{"formula": "LaAu2Ge2", "sg": "I4/mmm", "xc": "DFT-r2SCAN", "bulk resistivity × MFP, c direction [10⁻¹⁶ Ω m²]": 14.78}
{"formula": "HgZnS2", "sg": "Pna21", "case": "+2% biaxial strain in the (001) plane", "xc": "Stillinger-Weber (force field)", "cell volume per atom [Å³/atom]": 22.7}
{"formula": "orthorhombic WNi₂", "sg": "Cmcm", "xc": "r2SCAN-L", "calculated bandgap [eV]": 0.00}
{"formula": "orthorhombic InGaO₃", "sg": "Cmc2₁", "xc": "HSE06+D3(BJ)", "max. Γ phonon freq. (computed cell) [cm⁻¹]": 742.5}
{"formula": "Cs2TiBr4Cl2", "sg": "I4/mmm", "case": "on the lattice of Rb2TiBr4Cl2", "xc": "DFT-r2SCAN", "total (electronic + ionic) dielectric constant": 6.5}
{"formula": "rhombohedral BiAlF₆", "sg": "R3̄", "case": "at 4 GPa", "xc": "vdW-DF3-opt2", "cell volume per atom [Å³/atom]": 12.4}
{"formula": "monoclinic BaIn₂Te₂Se₂", "sg": "C2", "xc": "DFT (LDA)", "average electron effective mass [m_e]": 0.28}
{"formula": "tetragonal PbVO₂H", "sg": "P4/mmm", "xc": "DFT-HSE06", "remark": "not the ground state", "bulk modulus B0 [GPa]": 144}
{"formula": "hexagonal HfTaAsP", "sg": "P6₃mc", "xc": "DFT-r2SCAN", "crystallographic density Dx [g/cc]": 10.88, "mean nearest-neighbour distance [Å]": 2.542, "unit-cell parameter a [Å]": 3.687, "lattice parameter c [Å]": 12.07, "mean distance between the tantalum site and the 6 closest atoms [Å]": 2.588}
{"formula": "PbSi5C6", "sg": "C222", "xc": "PET-OMAD-S (machine-learned potential)", "cell volume per atom [Å³/atom]": 11.4}
{"formula": "tetragonal RbIn₂IBr₂", "sg": "I4/mmm", "xc": "DFT-r2SCAN", "cell volume per atom [Å³/atom]": 41.3}
{"formula": "orthorhombic PtGeTe", "sg": "Pmn2₁", "xc": "HISS+SOC", "density of states within about 0.2 eV of the Fermi energy [states/eV per atom]": 0.055}